{"formula": "tetragonal Al1 Mn2 Mo1", "sg": "No. 123", "xc": "DFT (r2SCAN)", "remark": "doubtful", "ΔE_f [eV atom⁻¹]": -0.1}
{"formula": "Sc3NbO", "sg": "R-3m", "case": "Ta substituting for Nb, 1 in 7", "xc": "hybrid DFT (HSE06)", "substitution energy E_sub [eV]": 0.3}
{"formula": "Ca3Au9Sn2", "sg": "C2/m", "xc": "DFT (PBEsol)", "remark": "doubtful: it relaxed to a cell whose proportions differ from the given one's by over 8%", "V/N [Å3/atom]": 21}
{"formula": "rhombohedral Ca4 O6 Pd1", "sg": "No. 167", "case": "O-site N (NO), 1 out of 24", "xc": "DFT (r2SCAN)", "M_tot per cell [μB]": 1, "largest on-site spin moment [μB]": 0.667}
{"formula": "hexagonal Pt2Si", "case": "Si-site Cr (CrSi) (site 1 of 2), Cr doping level: 16.7%", "xc": "BEEF-vdW", "remark": "doubtful: it relaxed to a cell whose proportions differ from the given one's by over 8%", "DOS within ~0.4 eV of E_F [states/eV per atom]": 0.508, "spin polarization near E_F [%]": 42.52, "M_tot per cell [μB]": 2.944, "largest on-site spin moment [μB]": 2.830}
{"formula": "(100)-oriented monoclinic ordered CdS0.4Se0.6 surface", "sg": "No. 5", "case": "t_film = 18.9 Å", "xc": "MACE-MPA-0 (machine-learned potential)", "surface energy σ [J/m²]": 0.6}
{"formula": "orthorhombic Al2 Cu1 Mo1", "sg": "No. 65", "xc": "r2SCAN-L", "DOS within ~0.4 eV of E_F [states/eV per atom]": 0.394}
{"formula": "SnGe2Si2C", "sg": "Cm", "xc": "PET-OMAD-S (machine-learned potential)", "v_t (polycrystal) [km/s]": 2.905, "θ_D from elastic constants [K]": 363.4}
{"formula": "rhombohedral Au1 N1 Sr2", "sg": "No. 166", "xc": "vdW-DF2", "remark": "doubtful", "hole effective mass (harmonic mean over directions) [m_e]": 1.325}
{"formula": "(11-20)-oriented trigonal Na1 Rh1 S2 surface", "sg": "No. 164", "case": "t_film = 9.0 Å", "xc": "DFT (LDA)", "remark": "doubtful: the gap is so narrow that the bands may be crossed or inverted", "calculated energy band gap [eV]": 0.1}
{"formula": "orthorhombic Ba1 Bi3 Pt1", "sg": "No. 31", "xc": "SevenNet-l3i5 (machine-learned potential)", "frequency of the lowest Γ-point optical mode (negative values denote imaginary frequencies) [cm-1]": 11.17}
{"formula": "Sn3Ge3Si2", "sg": "R3m", "case": "neutral Si vacancy (site 2 of 2), 32-atom cell, from the pure elements", "xc": "r2SCAN-L", "remark": "doubtful: it includes the strain energy of another functional's geometry", "defect formation enthalpy ΔH_f [eV]": 0.8}
{"formula": "MgRhSi2", "sg": "Cmcm", "xc": "DFT (r2SCAN)", "DOS within ~0.2 eV of E_F [states/eV per atom]": 0.273}
{"formula": "(11-20)-oriented rhombohedral Au1 Cr1 Te2 surface", "sg": "No. 166", "case": "t_film = 5.9 Å", "xc": "hybrid DFT (HSE06)", "remark": "doubtful: it includes the strain energy of another functional's geometry", "surface energy σ [J/m²]": 0.5}
{"formula": "(100)-oriented orthorhombic ordered Cd0.25Zn0.75S surface", "sg": "No. 31", "case": "t_film = 9.6 Å", "xc": "DFT (LDA)", "ionization energy [eV]": 6.3}
{"formula": "(100)-oriented triclinic Au1 I7 Pb2 surface", "sg": "No. 2", "case": "t_film = 8.6 Å", "xc": "PBEsol+D3(BJ)", "remark": "doubtful: it includes the strain energy of another functional's geometry", "surface energy σ [J/m²]": 0.3}
{"formula": "(010)-oriented orthorhombic Ge1 Nb1 Ni1 surface", "sg": "No. 62", "case": "t_film = 3.7 Å", "xc": "DFT (r2SCAN)", "surface energy σ [J/m²]": 2.1}
{"formula": "Ga4AlN2P3", "sg": "Cm", "xc": "DFT (PBEsol)", "V/N [Å3/atom]": 16}
{"formula": "tetragonal Ba2 Cu1 O6 Te1", "sg": "No. 139", "case": "neutral H at an interstitial site (H_{i}), 30-atom supercell, referenced to the pure elements", "xc": "MACE-MPA-0 (machine-learned potential)", "defect formation enthalpy ΔH_f [eV]": -1.0}
{"formula": "(11-20)-oriented hexagonal ordered LaCuGe0.5Sn0.5 surface", "sg": "No. 187", "case": "t_film = 4.4 Å", "xc": "DFT (LDA)", "ionization energy [eV]": 3.9}
{"formula": "(11-20)-oriented rhombohedral Ni1 Pd1 Sr1 Zn1 surface", "sg": "No. 160", "case": "t_film = 4.3 Å", "xc": "DFT (LDA)", "E_vac − E_F [eV]": 3.6}
{"formula": "monoclinic Bi2 O7 Te2", "sg": "No. 12", "xc": "MACE-MPA-0+D3(BJ) (machine-learned potential)", "incompressibility [GPa]": 48}
{"formula": "(010)-oriented orthorhombic Hf3 Pt2 Sc1 surface", "sg": "No. 26", "case": "t_film = 8.1 Å", "xc": "DFT (r2SCAN)", "average nearest-neighbor distance [angstrom]": 2.634, "extent of the slab's atomic coordinates along the surface normal [angstrom]": 6.715, "shortest interatomic distance [angstrom]": 2.605}
{"formula": "orthorhombic Co1 I1 N2 O2", "sg": "No. 62", "xc": "r2SCAN+D3(BJ)", "calculated largest energy gap near the Fermi level [eV]": 1.642, "calculated occupied-unoccupied gap [eV]": 1.642}